| Compound | Space group | System | Method | Remark | Result |
|---|---|---|---|---|---|
| ScInAl2N4 | C2/m | - | r²SCAN | - | calculated bandgap energy 2.38 eV |
| tetragonal Zr$_{2}$Ir | I4/mcm, tetragonal | shear strain of +1.5% between the [100] and [001] directions | r²SCAN | without LO-TO splitting | ω$_{max}$(Γ) 202 cm^-1 |
| monoclinic Au$_{2}$CdSiS$_{3}$Te | Cm, monoclinic | - | r²SCAN | - | mean atomic volume 24.2 Å³ per atom |
| tetragonal NaMgAsO$_{4}$ | I-4, tetragonal | - | GGA-PBEsol | - | bulk modulus B$_{0}$ 45 GPa |
| orthorhombic InAl$_{2}$As$_{3}$ | Imm2, orthorhombic | - | GLLB-SC | - | hole effective mass m$_{h}$* harmonically averaged over directions 0.254 m0 |
| rhombohedral Na$_{2}$LiAg$_{3}$C$_{6}$ | R32, rhombohedral | - | TASK | - | calculated direct gap E$_{g}$,dir 3.447 eV |
| tetragonal Cs$_{4}$Li$_{4}$Te$_{3}$Se | I4mm, tetragonal | - | r²SCAN | - | min. optical phonon freq. at Γ (imag. as negative) 43.93 cm^-1; direction-averaged optical dielectric constant 4.212; polarization-averaged long-wavelength refractive index 2.052; optical birefringence (extraordinary minus ordinary) -0.083 |
| trigonal Ge$_{3}$Si$_{2}$C | P3m1, trigonal | (10-10)-plane biaxial strain: +1% | HSE | - | mean atomic volume 18.4 Å³ per atom |